First-principles data

With DFT (PBE), we obtain for YCr3(BO3)3 (space group R32) a formation energy of -2.21 eV/atom.
Calculations on LiLa₂DyS₅ (space group Cmc2₁, no. 36) with DFT (PBE) yield a formation energy of -2.02 eV/atom.
Calculations on EuB₂O₃F₂ (space group P321, no. 150) with HSE06+D3 yield a formation energy of -3.07 eV/atom.
Calculations on NaRh₂B₂ (space group P6₂22, no. 180) with DFT (r2SCAN) yield a formation energy of -0.33 eV/atom.